Simulation summary

## first transition state in the aqueous cleavage of the Ti-N bond of Ti(OOH)(OH)2-NHTi(OH)3 (a cluster model of titanium nitride in peroxide) by H3PO4, 3 further explicit waters, etchant at 1 mol/L, a path on which the metal first binds the new group; at this point: Ti-O forms
B3LYP-D4/C-PCM results
magnitude of the unstable-mode frequency: 157 cm^-1
r(Ti–O, forming): 2.421 angstrom
angle θ between the incipient bond and the bond to the leaving group (LG): 80 °

## initially bare β-Si3N4(10-10), then modified (added HF: 6.8 per nm²), recoil ejection of NH3 from the surface, kick along the outward normal to the group NH3 as a whole, which has no covalent bonds to the surface and whose N lies 0.69 Å below the highest atom, 1.32 nm² cell at 0 K
HSE06 on r2SCAN geometries results
remark: not checked against measurements
energy required to fully detach neutral NH₃ without re-optimisation of either fragment: 0.47 eV